adsorbed CoCl on CoAl(110) (mixed Al/Co termination, CH3 precoverage 6.6 nm⁻²), supercell area of 0.91 nm² / rev-vdW-DF2 / minimum adsorbate–surface Co–Al distance: 2.27 Å / shortest Co_ads–Co_surf distance: 2.50 Å / minimum adsorbate–surface Cl–Co distance: 2.30 Å / intra-adsorbate Co–Cl bond length: 2.15 Å